According to rev-vdW-DF2, Sn2SiF8 (C2, #5) has an energy above the convex hull of competing phases of -10 meV/atom.